Simulation summary

| compound | space group | case | functional | remark | result |
|---|---|---|---|---|---|
| Ca₂Rh₄InSb₃ | P-4m2 | neutral antimony vacancy (5-fold site), 30-atom cell | DFT-HSE06 | - | density of states within about 0.4 eV of the Fermi level 0.442 states/eV per atom |
| TiCoNiZn | F-43m | - | HISS | - | density of states within about 0.4 eV of the Fermi level 0.552 states/eV per atom |
| ScRuGa | P-62m | neutral Ru-on-Ga antisite (next to 3 Ru and 6 Sc), 27-atom cell | r²SCAN+SOC | - | density of states within about 0.4 eV of the Fermi level 0.538 states/eV per atom |
| Ge₅Si₂C₉ | Pm | - | BEEF-vdW | - | density of states within about 0.4 eV of the Fermi level 0.170 states/eV per atom |
| Zr₄FeCo | I422 | substitutional molybdenum impurity at the zirconium site, 1 in 16 | DFT-HSE06 | - | density of states within about 0.4 eV of the Fermi level 0.652 states/eV per atom |
| InSn₃ | I4/mmm | substitutional silver impurity at the indium site, 1 in 9 | DFT (LDA) | - | density of states within about 0.4 eV of the Fermi level 0.482 states/eV per atom |
| LaY₂Ga₂ | Fmmm | - | DFT-r2SCAN | - | density of states within about 0.4 eV of the Fermi level 0.857 states/eV per atom |
| Au | Im-3m | Cr substituting for Au, 12.5% Cr | mBEEF | - | density of states within about 0.4 eV of the Fermi level 0.338 states/eV per atom; spin polarisation near the Fermi level 25.61 %; net spin moment of the cell 4.343 μB; largest spin moment on one atom 4.001 μB |
| ScRh2Si2 | I4/mmm | Ag substituting for Rh, 1 in 10 | TM | - | density of states within about 0.4 eV of the Fermi level 0.468 states/eV per atom |
| Zr₂Ni₂Sn | P4₂/mnm | - | DFT-HSE06 | - | density of states within about 0.4 eV of the Fermi level 0.393 states/eV per atom |
| Ti₂W₂AlC₃ | P-6m2 | substitutional cadmium impurity at the aluminum site (next to 6 Al and 6 W), 25% Cd | DFT-r2SCAN | - | density of states within about 0.4 eV of the Fermi level 0.449 states/eV per atom |
| Ge7SiC4 | P3m1 | neutral Ge vacancy (site 2 of 7), 36-atom cell | r²SCAN+SOC | - | density of states within about 0.4 eV of the Fermi level 0.147 states/eV per atom |
| Zr4InC2S | P-6m2 | neutral C interstitial, 32-atom cell | DFT-PBEsol | doubtful: the average over energy may be far from the value at the Fermi level itself, and can even change the other way | density of states within about 0.4 eV of the Fermi level 0.333 states/eV per atom |
| CaYIr₂Ga | C2 | - | DFT-PBEsol | - | density of states within about 0.4 eV of the Fermi level 0.505 states/eV per atom |
| Sc2Rh4ZnGa | P4/mmm | neutral Rh-on-Sc antisite (site 1 of 2), 32-atom cell | DFT-HSE06 | - | density of states within about 0.4 eV of the Fermi level 0.261 states/eV per atom |
| Mo6CoPt | P4/mmm | neutral Mo vacancy (next to 8 Mo and 4 Pt), 32-atom cell | DFT-PBEsol | - | density of states within about 0.4 eV of the Fermi level 1.018 states/eV per atom |
| BaZn₂AlGe | I4mm | - | r²SCAN+SOC | - | density of states within about 0.4 eV of the Fermi level 0.307 states/eV per atom |
| MgSc₃S | Pm-3m | substitutional iron impurity at the magnesium site, 1 in 8 | DFT-r2SCAN | doubtful | density of states within about 0.4 eV of the Fermi level 0.744 states/eV per atom |
| HfNbSeTe₃ | Pm | neutral niobium vacancy, 24-atom cell | HSE06+D3(BJ) | - | density of states within about 0.4 eV of the Fermi level 0.329 states/eV per atom |
| Y₂Ni₄AlSi₃ | P-4m2 | neutral silicon vacancy (4-fold site), 30-atom cell | DFT-PBEsol | - | density of states within about 0.4 eV of the Fermi level 0.674 states/eV per atom |
| Cu4GaP10 | R3m | Ag substituting for Cu (6-fold site), 1 in 8 | DFT-PBEsol | - | density of states within about 0.4 eV of the Fermi level 0.314 states/eV per atom |
| Cu₉GaAl₂ | P4/mmm | substitutional cadmium impurity at the aluminum site, 1 in 8 | DFT-PBEsol | - | density of states within about 0.4 eV of the Fermi level 0.289 states/eV per atom |
| Mg₃Hf₂ | R-3m | - | MVS | - | density of states within about 0.4 eV of the Fermi level 0.436 states/eV per atom |
| TaS₂ (tantalum(IV) sulfide) | R-3m | substitutional bismuth impurity at the sulfur site (site 1 of 2), 1 in 16 | r²SCAN+D3(BJ) | - | density of states within about 0.4 eV of the Fermi level 0.464 states/eV per atom |